We ran binary-encounter-Bethe (BEB) theory on Hartree-Fock orbitals with an ωB97M-V threshold on gaseous P(NMe2)3 (name: tris(dimethylamino)phosphine) (remark: not checked against measurements) and found that its maximum total ionisation cross section by electron impact is 26.4 Å² and its electron energy at the ionization cross section maximum is 75 eV.
When gaseous Te(SiH3) (name: (silyl)tellurium) is calculated with binary-encounter-Bethe (BEB) theory on Hartree-Fock orbitals with an ωB97M-V threshold (remark: not checked against measurements), the maximum total ionisation cross section by electron impact is 9.86 Å² and the electron energy at the ionization cross section maximum is 54 eV.
We ran binary-encounter-Bethe (BEB) theory on Hartree-Fock orbitals with an ωB97M-V threshold on gaseous Ag(NH3) (name: amminesilver) (remark: not checked against measurements; Hartree-Fock's electronic state may differ from DFT's) and found that its maximum total ionisation cross section by electron impact is 8.84 Å² and its electron energy at the ionization cross section maximum is 70 eV.
We ran binary-encounter-Bethe (BEB) theory on Hartree-Fock orbitals with an ωB97M-V threshold on gaseous MoOBr3 (name: tribromooxomolybdenum) (remark: not checked against measurements; its ionization threshold is unsure; Hartree-Fock's electronic state may differ from DFT's) and found that its maximum total ionisation cross section by electron impact is 15.9 Å² and its electron energy at the ionization cross section maximum is 70 eV.
When gaseous Ru(C4H6)(CO)3 (name: (butadiene)tricarbonylruthenium) is calculated with binary-encounter-Bethe (BEB) theory on Hartree-Fock orbitals with an ωB97M-V threshold (remark: not checked against measurements; Hartree-Fock's electronic state may differ from DFT's), the maximum total ionisation cross section by electron impact is 21.4 Å² and the electron energy at the ionization cross section maximum is 85 eV.
We ran binary-encounter-Bethe (BEB) theory on Hartree-Fock orbitals with an ωB97M-V threshold on gaseous Mo(CO)(N2) (name: carbonyl(dinitrogen)molybdenum) (remark: not checked against measurements; Hartree-Fock's electronic state may differ from DFT's; a ground state's spin is unsure) and found that its maximum total ionisation cross section by electron impact is 11.1 Å² and its electron energy at the ionization cross section maximum is 79 eV.
When gaseous Se(SH)2 (name: bis(sulfanyl)selenium) is calculated with binary-encounter-Bethe (BEB) theory on Hartree-Fock orbitals with an ωB97M-V threshold (remark: not checked against measurements), the maximum total ionisation cross section by electron impact is 12.1 Å² and the electron energy at the ionization cross section maximum is 60 eV.
When gaseous B(CF3)3 (name: tris(trifluoromethyl)borane) is calculated with binary-encounter-Bethe (BEB) theory on Hartree-Fock orbitals with an ωB97M-V threshold (remark: not checked against measurements; its ionization threshold is unsure), the maximum total ionisation cross section by electron impact is 13.4 Å² and the electron energy at the ionization cross section maximum is 126 eV.
We ran binary-encounter-Bethe (BEB) theory on Hartree-Fock orbitals with an ωB97M-V threshold on gaseous IrOCl3 (name: trichlorooxoiridium) (remark: not checked against measurements; Hartree-Fock's electronic state may differ from DFT's) and found that its maximum total ionisation cross section by electron impact is 14.4 Å² and its electron energy at the ionization cross section maximum is 79 eV.
We ran binary-encounter-Bethe (BEB) theory on Hartree-Fock orbitals with an ωB97M-V threshold on gaseous WCl3Br2 (name: dibromotrichlorotungsten) (remark: not checked against measurements; its ionization threshold is unsure; Hartree-Fock's electronic state may differ from DFT's) and found that its maximum total ionisation cross section by electron impact is 20.2 Å² and its electron energy at the ionization cross section maximum is 70 eV.
We ran binary-encounter-Bethe (BEB) theory on Hartree-Fock orbitals with an ωB97M-V threshold on gaseous Ag(CO) (name: carbonylsilver) (remark: not checked against measurements; Hartree-Fock's electronic state may differ from DFT's) and found that its maximum total ionisation cross section by electron impact is 7.81 Å² and its electron energy at the ionization cross section maximum is 83 eV.
When gaseous GaCl2(NC4H8) (name: dichloro(pyrrolidino)gallium) is calculated with binary-encounter-Bethe (BEB) theory on Hartree-Fock orbitals with an ωB97M-V threshold (remark: not checked against measurements), the maximum total ionisation cross section by electron impact is 20.1 Å² and the electron energy at the ionization cross section maximum is 76 eV.
We ran binary-encounter-Bethe (BEB) theory on Hartree-Fock orbitals with an ωB97M-V threshold on gaseous Cu(acac)2 (name: bis(acetylacetonato)copper) (remark: not checked against measurements; Hartree-Fock's electronic state may differ from DFT's) and found that its maximum total ionisation cross section by electron impact is 29.4 Å² and its electron energy at the ionization cross section maximum is 86 eV.
We ran binary-encounter-Bethe (BEB) theory on Hartree-Fock orbitals with an ωB97M-V threshold on gaseous HfCp2H2 (name: bis(cyclopentadienyl)dihydridohafnium) (remark: not checked against measurements; Hartree-Fock's electronic state may differ from DFT's) and found that its maximum total ionisation cross section by electron impact is 26.3 Å² and its electron energy at the ionization cross section maximum is 72 eV.
When gaseous PdH (name: palladium monohydride) is calculated with binary-encounter-Bethe (BEB) theory on Hartree-Fock orbitals with an ωB97M-V threshold (remark: not checked against measurements; Hartree-Fock's electronic state may differ from DFT's), the maximum total ionisation cross section by electron impact is 6.24 Å² and the electron energy at the ionization cross section maximum is 76 eV.
When gaseous SnMe3(SiH3) (name: trimethyl(silyl)tin) is calculated with binary-encounter-Bethe (BEB) theory on Hartree-Fock orbitals with an ωB97M-V threshold (remark: not checked against measurements), the maximum total ionisation cross section by electron impact is 17.4 Å² and the electron energy at the ionization cross section maximum is 64 eV.